Computed values

- LaBiAl2O6 (P4/mmm): LDA (remark: doubtful: it includes the strain energy of another functional's geometry) formation energy referenced to the Pm-3m phases of LaAlO3 and BiAlO3 -3.616 meV per atom